* (010) HfSnO4 surface (Cmmm), 13.6 Å thick: GGA-PBE ionization energy 7.31 eV
* (0001) Na3As-type sodium antimonide surface, 14.3 Å thick: r2SCAN meta-GGA ionization energy 2.88 eV [expt.: Na3Sb (P63/mmc): ionisation energy = 3.1 eV (film, effective photoemission threshold of photocathode)]
* aluminum nitride (AlN) (F-43m), (110) slab, 13.9 Å thick: GGA-PBEsol ionization energy 5.69 eV [expt.: AlN (P63mc): ionisation energy = 9.5 eV (air-exposed epitaxial film, unchanged after sputter and anneal, synchrotron ARUPS)]
* aluminum arsenide (AlAs), (110) slab, 16.1 Å thick: GGA-PBEsol ionization energy 5.35 eV [expt.: AlAs (F-43m): ionisation energy = 6 eV]